Calculated properties

- Hg<sub>4</sub>TaCl<sub>6</sub> (C2/m): r²SCAN+rVV10 D<sub>calc</sub> 7.30 g/cc, cohesion energy 2.77 eV/atom, DOS at E<sub>F</sub> 0.125 per eV per atom
- RhReAs<sub>2</sub>Te<sub>2</sub> (P2<sub>1</sub>2<sub>1</sub>2): r²SCAN+rVV10 D<sub>calc</sub> 9.47 g/cc, ΔE vs. competing phases 95 meV atom⁻¹, cohesion energy 4.44 eV/atom
- NbAu<sub>2</sub> (Immm): r²SCAN D<sub>calc</sub> 15.62 g/cc, cohesion energy 4.55 eV/atom, DOS at E<sub>F</sub> 0.403 per eV per atom
- Rb<sub>2</sub>HgTe<sub>2</sub> (Ibam): r²SCAN D<sub>calc</sub> 4.91 g/cc, ΔE vs. competing phases -40 meV atom⁻¹, cohesion energy 2.22 eV/atom
- KSrP (P-62m): r²SCAN D<sub>calc</sub> 2.78 g/cc, ΔE vs. competing phases 99 meV atom⁻¹, cohesion energy 2.83 eV/atom
- OsBe<sub>2</sub> (P6<sub>3</sub>/mmc): r²SCAN D<sub>calc</sub> 12.04 g/cc, ΔE vs. competing phases 46 meV atom⁻¹, cohesion energy 5.52 eV/atom, DOS at E<sub>F</sub> 0.58 per eV per atom
- Rb<sub>2</sub>WSe<sub>4</sub> (Pnma): r²SCAN+rVV10 D<sub>calc</sub> 4.83 g/cc, ΔE vs. competing phases -80 meV atom⁻¹, cohesion energy 3.96 eV/atom
- HfSb<sub>2</sub>O<sub>6</sub> (P3): r²SCAN D<sub>calc</sub> 6.93 g/cc, ΔE vs. competing phases 163 meV atom⁻¹, cohesion energy 5.27 eV/atom
- MgOsH<sub>8</sub> (I-42m): r²SCAN D<sub>calc</sub> 4.34 g/cc, ΔE vs. competing phases 147 meV atom⁻¹, cohesion energy 2.89 eV/atom
- YHSe (P-6m2): r²SCAN D<sub>calc</sub> 5.61 g/cc, ΔE vs. competing phases -88 meV atom⁻¹, cohesion energy 4.66 eV/atom
- Mg<sub>4</sub>Hg<sub>3</sub>Pb (Im-3m): r²SCAN D<sub>calc</sub> 8.60 g/cc, ΔE vs. competing phases 41 meV atom⁻¹, cohesion energy 1.54 eV/atom, DOS at E<sub>F</sub> 0.37 per eV per atom
- PaNi<sub>5</sub> (F-43m): r²SCAN D<sub>calc</sub> 11.23 g/cc, cohesion energy 5.28 eV/atom, DOS at E<sub>F</sub> 0.828 per eV per atom
- RbIrSn<sub>2</sub> (Cmcm): r²SCAN D<sub>calc</sub> 7.43 g/cc, ΔE vs. competing phases 97 meV atom⁻¹, cohesion energy 3.81 eV/atom, DOS at E<sub>F</sub> 0.58 per eV per atom
- NaLi<sub>4</sub>Sb<sub>4</sub> (Immm): r²SCAN+rVV10 D<sub>calc</sub> 4.62 g/cc, ΔE vs. competing phases 63 meV atom⁻¹, cohesion energy 2.56 eV/atom, DOS at E<sub>F</sub> 0.19 per eV per atom
- SrPd (Pm-3m): r²SCAN D<sub>calc</sub> 6.34 g/cc, ΔE vs. competing phases 73 meV atom⁻¹, cohesion energy 3.48 eV/atom, DOS at E<sub>F</sub> 0.30 per eV per atom
- AgS (P6<sub>3</sub>/mmc): r²SCAN D<sub>calc</sub> 5.25 g/cc, ΔE vs. competing phases 40 meV atom⁻¹, cohesion energy 2.97 eV/atom, DOS at E<sub>F</sub> 0.30 per eV per atom
- NaSr3SbO6 (R-3c): r²SCAN D<sub>calc</sub> 5.23 g/cc, ΔE vs. competing phases -73 meV atom⁻¹, cohesion energy 4.95 eV/atom
- ZrNiPd<sub>2</sub> (P4/mmm): PBEsol D<sub>calc</sub> 10.24 g/cc, DOS at E<sub>F</sub> 0.24 per eV per atom
- Cs<sub>2</sub>Ag<sub>2</sub>Cd (R-3m): r²SCAN D<sub>calc</sub> 4.11 g/cc, cohesion energy 1.67 eV/atom, DOS at E<sub>F</sub> 0.51 per eV per atom
- Cs<sub>2</sub>B<sub>4</sub>O<sub>7</sub> (Fdd2): r²SCAN+rVV10 D<sub>calc</sub> 3.59 g/cc, ΔE vs. competing phases 29 meV atom⁻¹, cohesion energy 6.16 eV/atom
- Hg<sub>2</sub>AuTaF<sub>6</sub> (P-31m): r²SCAN+rVV10 D<sub>calc</sub> 9.66 g/cc, ΔE vs. competing phases 41 meV atom⁻¹, cohesion energy 4.23 eV/atom, DOS at E<sub>F</sub> 0.07 per eV per atom
- Y<sub>2</sub>PdAg<sub>2</sub> (I4/mmm): r²SCAN D<sub>calc</sub> 7.79 g/cc, ΔE vs. competing phases 35 meV atom⁻¹, cohesion energy 4.14 eV/atom, DOS at E<sub>F</sub> 0.48 per eV per atom
- ThIrP (P-6m2): PBEsol D<sub>calc</sub> 13.01 g/cc, DOS at E<sub>F</sub> 0.55 per eV per atom
- Sc<sub>2</sub>Ir<sub>5</sub>SiB<sub>2</sub> (P4/mbm): r²SCAN D<sub>calc</sub> 13.94 g/cc, ΔE vs. competing phases -24 meV atom⁻¹, cohesion energy 7.00 eV/atom, DOS at E<sub>F</sub> 0.24 per eV per atom
- Ag<sub>3</sub>CuCl<sub>4</sub> (P-43m): r²SCAN D<sub>calc</sub> 4.44 g/cc
- CeHf<sub>3</sub>N<sub>4</sub> (R-3m): r²SCAN D<sub>calc</sub> 12.12 g/cc, ΔE vs. competing phases 2 meV atom⁻¹, cohesion energy 7.17 eV/atom, DOS at E<sub>F</sub> 0.39 per eV per atom
- ThOCl (P4/nmm): r²SCAN D<sub>calc</sub> 8.55 g/cc, ΔE vs. competing phases 232 meV atom⁻¹, cohesion energy 6.30 eV/atom, DOS at E<sub>F</sub> 0.58 per eV per atom
- YZnSbTe (R3m): r²SCAN+rVV10 D<sub>calc</sub> 5.65 g/cc, ΔE vs. competing phases 66 meV atom⁻¹, cohesion energy 3.75 eV/atom
- Ba<sub>3</sub>(AsO<sub>4</sub>)<sub>2</sub> (R-3m): r²SCAN D<sub>calc</sub> 5.57 g/cc, ΔE vs. competing phases -171 meV atom⁻¹, cohesion energy 5.18 eV/atom [measured: density 5.612 g/cm³ (trigonal)]
- cubic BaCl2 (Fm-3m): PBEsol D<sub>calc</sub> 3.67 g/cc [measured: BaCl2 (Pnma): density 3.86 g/cm³ (anhydrous)]
- Cs<sub>2</sub>MoO<sub>4</sub> (Fddd): r²SCAN D<sub>calc</sub> 4.05 g/cc, cohesion energy 4.90 eV/atom [measured: Cs2MoO4 (orthorhombic, Pnma): density 4.38 g/cm³ (298 K)]
- alpha-Zn<sub>2</sub>V<sub>2</sub>O<sub>7</sub>: r²SCAN D<sub>calc</sub> 3.95 g/cc, ΔE vs. competing phases -20 meV atom⁻¹, cohesion energy 5.17 eV/atom